Calculated properties

According to optB88-vdW//rev-vdW-DF2, the surface reaction CHCHC* + O* ⟶ CCHC* + OH* on the Ru(0001) slab (remark: not checked against measurements) has a reaction energy with each species adsorbed separately of 0.87 eV. At the rev-vdW-DF2 level, the H-transfer step from adsorbed Mo(CH2CHCH2)2 to the Mo(110) surface, Mo(CH2CHCH2)2* → Mo(CH2CHCH2)(CH2CHCH)* + H* (remark: this method puts whole depositions too far uphill) shows a reaction energy with each species adsorbed separately of -0.03 eV.